Calculated properties

1. an O vacancy with added F near the interface of monoclinic HfO2(001) on amorphous SiO2, 0.7 Å into the monoclinic HfO2 from interface 1: HISS (remark: one site in one model; its rebonding leaves an atom further out short of a bond; the same calculation in HSE06 missed its lab check) transition level above valence band of monoclinic HfO2 (+1/-1) 5.57 eV